When AuAg2Cu2In7 (P2) is calculated with r2SCAN, the shortest distance from Au to its first shell of neighbours is 2.823 Å and the longest distance from Au to its first shell of neighbours is 3.645 Å.
We ran PBE on Au$_{2}$Cs$_{2}$Br$_{3}$Cl$_{3}$ (Fmm2, #42) (-2.4% (100) biaxial strain) (remark: doubtful) and found that its shortest distance from Au to its first shell of neighbours is 2.362 Å, its longest distance from Au to its first shell of neighbours is 2.544 Å and its strain normal to the (100) plane is 1.643 %.
We ran PBE on AuIrMo$_{6}$ (Pm$\bar{3}$, #200) (+2% (110) biaxial strain) (remark: doubtful: the k-mesh, or the interpolation on it, may be too coarse) and found that its shortest distance from Au to its first shell of neighbours is 2.821 Å.
When In$_{2}$AuSb$_{2}$ (P$\bar{3}$m1, #164) (at p = 2 GPa) is calculated with PBE (remark: doubtful), the shortest distance from Au to its first shell of neighbours is 2.843 Å and the longest distance from Au to its first shell of neighbours is 2.862 Å.
When Sn$_{4}$Cu$_{3}$Au (P2/m, #10) is calculated with PBEsol, the shortest distance from Au to its first shell of neighbours is 2.559 Å and the longest distance from Au to its first shell of neighbours is 2.813 Å.
When InAuCl$_{4}$ (C2/m, #12) (at p = 2 GPa) is calculated with PBE+D3(BJ) (remark: doubtful), the shortest distance from Au to its first shell of neighbours is 2.681 Å and the longest distance from Au to its first shell of neighbours is 2.681 Å.
We ran LDA on SnInAu (Cm, #8) and found that its shortest distance from Au to its first shell of neighbours is 2.800 Å and its longest distance from Au to its first shell of neighbours is 2.868 Å.
We ran PBEsol on Sn$_{8}$Cu$_{3}$Au$_{5}$ (P2/m, #10) and found that its shortest distance from Au to its first shell of neighbours is 2.558 Å and its longest distance from Au to its first shell of neighbours is 2.903 Å.
We ran PBE on Sn$_{2}$In$_{2}$Au (C2/m, #12) and found that its shortest distance from Au to its first shell of neighbours is 2.968 Å and its longest distance from Au to its first shell of neighbours is 3.367 Å.
When Sn$_{2}$CuAu (C2/m, #12) is calculated with PBE, the shortest distance from Au to its first shell of neighbours is 2.671 Å and the longest distance from Au to its first shell of neighbours is 2.872 Å.
When AgAuPt$_{2}$ (P2/m, #10) is calculated with PBEsol, the shortest distance from Au to its first shell of neighbours is 2.785 Å and the longest distance from Au to its first shell of neighbours is 2.841 Å.
We ran PBE+D3(BJ) on AuSbPBr (P3m1) (remark: doubtful) and found that its shortest distance from Au to its first shell of neighbours is 2.211 Å.